Compound; Symmetry; Method; Result
monoclinic yttrium scandium hafnium arsenide (YSc2HfAs4); P2/m; r2SCAN meta-GGA; states at Fermi level with spin-orbit coupling 0.22 per eV per atom
rhombohedral indium tin oxide (In15SnO24); R-3; r2SCAN meta-GGA; states at Fermi level with spin-orbit coupling 0.03 per eV per atom
tetragonal Cu-Au-Zn compound CuAu2Zn; I4/mmm; r2SCAN meta-GGA; states at Fermi level with spin-orbit coupling 0.27 per eV per atom
HfTiMn2; Fm-3m; r2SCAN meta-GGA; "states at Fermi level with spin-orbit coupling 1.32 per eV per atom; cohesive energy with spin-orbit coupling 4.33 eV/atom"
orthorhombic La-W-Fe compound LaWFe11; Imm2; r2SCAN meta-GGA; "states at Fermi level with spin-orbit coupling 0.65 per eV per atom; cohesive energy with spin-orbit coupling 4.66 eV/atom"
tetragonal platinum tin germanide (Pt9Sn2Ge); P4/mmm; r2SCAN meta-GGA; states at Fermi level with spin-orbit coupling 0.39 per eV per atom
monoclinic platinum boride (Pt5B); P21/c; r2SCAN meta-GGA; "states at Fermi level with spin-orbit coupling 0.65 per eV per atom; cohesive energy with spin-orbit coupling 5.41 eV/atom"
tetragonal scandium bismuth antimonide (Sc8BiSb5); I-4; r2SCAN meta-GGA; states at Fermi level with spin-orbit coupling 0.34 per eV per atom
tetragonal Hf-Ti-Mo-Co compound HfTiMoCo; P4mm; r2SCAN meta-GGA; states at Fermi level with spin-orbit coupling 0.80 per eV per atom
TlCoPaS3; Cmcm; r2SCAN meta-GGA; states at Fermi level with spin-orbit coupling 0.26 per eV per atom
monoclinic manganese plutonium sulfide (Mn2Pu5S12); C2/m; r2SCAN meta-GGA; states at Fermi level with spin-orbit coupling 0.70 per eV per atom
Sr4Au9Al13; P-6m2; r2SCAN meta-GGA; states at Fermi level with spin-orbit coupling 0.34 per eV per atom
monoclinic Ba-Ga-Sn compound Ba2GaSn4; P21/m; r2SCAN meta-GGA; states at Fermi level with spin-orbit coupling 0.27 per eV per atom
trigonal Hf4Ge2CN; P-3m1; r2SCAN meta-GGA; states at Fermi level with spin-orbit coupling 0.36 per eV per atom
tetragonal calcium palladium zinc antimonide (Ca2Pd4ZnSb3); P-4m2; r2SCAN meta-GGA; states at Fermi level with spin-orbit coupling 0.41 per eV per atom
orthorhombic Sc-Hf-Zr compound ScHf6Zr; Amm2; r2SCAN meta-GGA; "states at Fermi level with spin-orbit coupling 0.62 per eV per atom; cohesive energy with spin-orbit coupling 5.72 eV/atom"
monoclinic Hf-Pt-Zn compound Hf2Pt4Zn3; C2/m; r2SCAN meta-GGA; "states at Fermi level with spin-orbit coupling 0.29 per eV per atom; cohesive energy with spin-orbit coupling 4.95 eV/atom"
rhombohedral Ta-Nb-Mo compound Ta3Nb2Mo2; R-3m; r2SCAN meta-GGA; states at Fermi level with spin-orbit coupling 0.97 per eV per atom
orthorhombic Au-Bi compound Au4Bi; Imma; r2SCAN meta-GGA; states at Fermi level with spin-orbit coupling 0.30 per eV per atom
tetragonal Mg-Ta-Rh compound MgTaRh2; P4/mmm; r2SCAN meta-GGA; "states at Fermi level with spin-orbit coupling 0.67 per eV per atom; cohesive energy with spin-orbit coupling 5.53 eV/atom"
monoclinic rhodium platinum boride (RhPt5B3); C2/m; r2SCAN meta-GGA; "states at Fermi level with spin-orbit coupling 0.24 per eV per atom; cohesive energy with spin-orbit coupling 5.72 eV/atom"
cubic thallium silver fluoride (TlAgF3); Pm-3m; r2SCAN meta-GGA; states at Fermi level with spin-orbit coupling 0.28 per eV per atom
orthorhombic Sc-Sn compound Sc7Sn3; Immm; r2SCAN meta-GGA; states at Fermi level with spin-orbit coupling 0.66 per eV per atom
orthorhombic Nb-Ru-Ir compound Nb2RuIr5; Pbam; r2SCAN meta-GGA; "states at Fermi level with spin-orbit coupling 0.49 per eV per atom; cohesive energy with spin-orbit coupling 6.96 eV/atom"